{"formula": "PF₃/Rh(100) adsorption system", "xc": "rev-vdW-DF2", "shortest bond from adsorbate P to surface Rh [Å]": 2.14, "F-P bond length within the adsorbate [Å]": 1.58}
{"formula": "GeSi3", "sg": "P-4m2", "case": "Cu on Si's site, an ordered alloy, on the 2g site with 2 Si + 2 Ge neighbours at a mean 2.38 Å, with the pure elements as reservoirs", "xc": "DFT-HSE06", "remark": "not checked against measurements", "most stable charge with Fermi level in mid gap [e]": 0.00}
{"formula": "loss of one H atom from adsorbed HCOOH to the Mo(110) surface, leaving HCOO* and H*, at a CH₂CHCHCH₂ precoverage of 1.8 per nm²", "case": "in-plane cell area 1.12 nm²", "xc": "harmonic transition-state theory on r2SCAN+rVV10//rev-vdW-DF2", "remark": "the same calculation in rev-vdW-DF2 missed its lab check on clean surfaces' barriers; the layer has a lower arrangement that the search missed", "log10 of the forward rate constant in s⁻¹ (200 °C)": 9.2, "log10 of the forward rate constant in s⁻¹ (300 °C)": 9.9, "log10 of the forward rate constant in s⁻¹ (400 °C)": 10.4, "log10 of the backward rate constant in s⁻¹ (300 °C, per site at unit coverages)": -5.1}
{"formula": "aqueous conversion of [WO(C7H4O3)(OH)2(H2O)] (distorted octahedral, singlet, ligand bound by 1 carboxyl O and 1 phenolic O) to [WO2(C7H5O3)(OH)] (square pyramidal, singlet, ligand bound by 1 carboxyl O and 1 phenolic O, protonated at carboxyl O)", "case": "balanced by liquid water; ligand, in any protonation state: salicylate", "xc": "r2SCAN-D4/SMD//B3LYP-D4 with no outer waters", "remark": "not checked against measurements", "standard Gibbs energy change at 25 °C [kJ/mol]": 12.3}